Compound; Case; Functional; Remark; net spin magnetization summed over all Mg sites [electrons]; net spin magnetization summed over all O sites [electrons]; net spin magnetization summed over all Ti sites [electrons]
rutile TiO2; V_O-Mg_Ti associate, q = +1, S = 1/2, approximately C1 symmetry; DFT-HSE06; this charge is never the stable one; -0.01; 1.06; -0.05